DFT results

C7H15N3O6 (space group P1, no. 1)
functional: r²SCAN+rVV10 shifted to the HSE06 gap
direct-transition absorption onset at α = 1 × 10⁴ cm⁻¹: 6.34 eV
computed absorption onset relative to the band gap: 0.03 eV
direct-transition absorption onset at α = 10 × 10⁴ cm⁻¹: 6.51 eV
linear absorption coefficient (direct transitions, 589 nm): 0.00 per μm
ideal solar cell efficiency for a 0.5 μm thick absorber with direct absorption only: 0.0 %